Calculated properties

1. clean monoclinic HfO2(001) surface, O atom (bonded to C, and to Hf of the surface) of intact adsorbed CO2, areal coverage of 0.95 per square nanometer: r²SCAN+rVV10 (remark: the surface is metastable, as it has a lower form) bond length O-C 1.25 Å, bond length O-Hf (to the surface) 2.29 Å, height above the adsorbate-free surface's top heavy atom 0.8 Å